Calculated properties

Crystal  Symmetry  Case  Functional  Remark  Result
NbS2H  R3m  -  LDA  -  effective mass of electrons 0.63 m₀
FeBe5  F-43m  [001] axis strained uniaxially by -1.5%  PBEsol  -  near-Fermi-level density of states (DOS, window half-width ≈ 0.2 eV) 0.535 states/eV per atom; spin polarisation near the Fermi level -54.30 %; highest spin magnetic moment among all atomic sites 1.267 μB; magneto-crystalline anisotropy energy per atom (positive values indicate an easy axis) -0.011 meV/atom; magneto-crystalline anisotropy energy (MAE) per volume (positive values favour an easy axis) -0.216 MJ/m³; orbital moment m_orb of the most strongly magnetic element 0.091 μB
Mo2Ba6N6O  R-3  -  PBEsol  -  Θ_D (elastic) 248.6 K
NiVHf2Si4  Pmm2  -  PET-OMat-S (machine-learned potential)  doubtful: it relaxed to a cell whose proportions differ from the given one's by over 8%  E_form -0.36 eV/atom